[HSE] substitutional N at the O site in a-InGaZnO with In:Ga:Zn = 2:1:1, for EF at the conduction band minimum and ½N2 and ½O2 reservoirs, at the oxygen site formerly bound to indium at 2.02, 2.06 and 2.12 Å (remark: a learned potential made the glass; not checked against measurements, and a related check on crystals missed; one site in one model): ΔEf (charge +1) = 5.13 eV, ΔEf (charge -1) = 4.20 eV
[optB88-vdW//rev-vdW-DF2] Mo(cyclo[CCHCHCHCH])Cp adsorbed on Mo(110) (remark: the same calculation in rev-vdW-DF2 missed its lab check): formation energy (reference species: Mo(s), CH4(g), H2(g)) = 8.43 eV